Computed values

SrPtIn<sub>4</sub>(110) [Cmcm], 13.2 Å film by BEEF-vdW → vacuum work function 3.69 eV
Pb<sub>8</sub>Se<sub>3</sub>Te<sub>5</sub> [P2/m], Te-site Bi (BiTe) (site 1 of 3), 1 in 10 by DFT (LDA) → substitution energy E<sub>sub</sub> 1.25 eV
Ag2SiSe3 [P21/c], (010) surface, 6.9 Å film by hybrid DFT (HSE06) → mean nearest-neighbour distance 2.347 Å, height difference between the highest and lowest nuclei in the film 5.684 Å, closest atom–atom distance 2.161 Å
NbPt<sub>3</sub>, slab model of the (100) surface, about 9 Å thick, with Ni for the outermost Pt by hybrid DFT (HSE06) → density of states within about 0.2 eV of the Fermi energy 0.464 states/eV per atom
Sc<sub>2</sub>TlInSe<sub>4</sub> [P2/m] by hybrid DFT (HSE06) → density 5.800 g/cm³, mean nearest-neighbour distance 2.862 Å, average distance from In to its 6 nearest neighbors 3.269 Å, average distance from Tl to its 6 nearest neighbors 3.276 Å
Cs2SrMgBi2 [P-4m2], neutral Sr vacancy, 24-atom cell by r2SCAN+D4 → net spin magnetic moment per cell 2 μB, largest local magnetic moment (spin contribution) 0.258 μB
Ta<sub>4</sub>Nb<sub>5</sub>Rh(110) [P4/mmm], 9.2 Å film by hybrid DFT (HSE06) (remark: doubtful: it includes the strain energy of another functional's geometry) → surface energy per unit area 2.42 J/m^2
VSn [I4/mmm] by DFT-PBEsol → volume per atom 18.6 Å^3/atom
Li<sub>3</sub>CdTi<sub>4</sub>Al<sub>4</sub>Ga<sub>4</sub> [Fmm2] by DFT-PBEsol → volume per atom 15.3 Å^3/atom
Zr3AgZn2 [P4/mmm], V substituting for Zr (13-fold site), 1 in 12 by hybrid DFT (HSE06) → density of states within about 0.4 eV of the Fermi energy 0.498 states/eV per atom, spin polarisation near the Fermi level -2.72 %, largest local magnetic moment (spin contribution) 2.780 μB
NbMoCr<sub>2</sub>C<sub>2</sub> [P4mm] by r2SCAN+rVV10 → density of states within about 0.4 eV of the Fermi energy 0.611 states/eV per atom
plumboselite (Pb<sub>3</sub>SeO<sub>5</sub>), Se-site Sb (SbSe), 1 in 4 by DFT (r2SCAN) → net spin magnetic moment per cell 1 μB, largest local magnetic moment (spin contribution) 0.196 μB
MgCd<sub>6</sub>ZnSe<sub>8</sub> [P-42m], Se-site S (SSe) (next to 3 Cd and 1 Mg), 1 in 16 by hybrid DFT (HSE06) → substitution energy E<sub>sub</sub> -0.08 eV
TiVZn<sub>4</sub> [P4/mmm] by PBEsol+DMFT → maximum dynamically screened moment of a d shell in the paramagnetic state 0.463 μB, maximum instantaneous local moment of a d shell 2.017 μB, quasiparticle mass enhancement 1.433
IrRu8 [C2/m] by DFT (r2SCAN) → density of states within about 0.4 eV of the Fermi energy 0.992 states/eV per atom
Hf<sub>6</sub>AgSb<sub>2</sub>, slab model of the (10-10) surface, about 13 Å thick (on the ordered crystal's own axes) by SCAN+rVV10 → calculated electronic band gap 0.00 eV
NaAuSe<sub>2</sub> [P2<sub>1</sub>/c] by DFT (r2SCAN) → enthalpy of formation -0.61 eV atom⁻¹
RuTlF<sub>6</sub> [R-3m] by r2SCAN+SOC (remark: doubtful) → harmonic average of the effective mass of holes over crystal directions 2.806 m_e
Li<sub>2</sub>CaAg<sub>2</sub>P<sub>2</sub>(10-11) [R-3m], 10.9 Å film by hybrid DFT (HSE06) → E<sub>vac</sub> − E<sub>CBM</sub> 2.89 eV
CoAuSn<sub>6</sub> [R-3], Co-site Ni (NiCo), 1 in 4 by DFT (r2SCAN) → density of states within about 0.4 eV of the Fermi energy 0.440 states/eV per atom
YbVO<sub>4</sub> [I4<sub>1</sub>/amd] by DFT-PBEsol (remark: 4f levels left out; 4f moments left out) → largest local magnetic moment (spin contribution) 0.000 μB
Y8GaSe4S3 [R-3m] by hybrid DFT (HSE06) → density of states within about 0.4 eV of the Fermi energy 0.286 states/eV per atom, modulus of rigidity (Hill average) 51.64 GPa, VRH-averaged elastic modulus E 127.9 GPa, elastic modulus C<sub>11</sub> 147.5 GPa, elastic modulus C<sub>12</sub> 41.29 GPa, elastic modulus C<sub>13</sub> 56.48 GPa
RePt3Fe4 [Fmm2] by PBEsol+DMFT (remark: not the ground state) → maximum dynamically screened moment of a d shell in the paramagnetic state 1.411 μB, maximum instantaneous local moment of a d shell 2.232 μB, quasiparticle mass enhancement 2.608
Mn<sub>2</sub>IrN [P-6m2], Mn-site Zn (ZnMn), 1 in 18 by DFT (r2SCAN) (remark: doubtful: the cells may be in different spin or electronic states, so their differences needn't come from the stated change) → density of states within about 0.4 eV of the Fermi energy 0.534 states/eV per atom, net spin magnetic moment per cell 30.25 μB